Q: What does PBEsol give for Zr6N5 (space group C2/m)?
A: The theoretical E_g is 0.0 eV.